Computed values

MnAl6 (Cmcm) was studied in r²SCAN, where its nearest-neighbour Mn–Al distance equals 2.44 Å. Within r²SCAN+U+rVV10 shifted to the HSE06 gap, trigonal Cl$_6$MnRbRu (#149) is found to have an ordinary refractive index at 589 nm of 1.98 and a refractive index along the c axis at 589 nm of 1.82.